Computed values

Task: estimate the PET-OMat-S (machine-learned potential) result for a germanium-on-arsenic substitution (Ge_As) (next to 3 Al and 1 In) in ordered In0.5Al0.5As0.25Sb0.75 [Cm] (1 of 6 replaced).
Answer: substitution energy 0.8 eV

Q: What does r2SCAN+rVV10 give for a nickel-on-copper substitution (Ni_Cu) in K2CuP [Cmcm] (1 of 8 replaced)?
A: The substitution energy is 0.5 eV.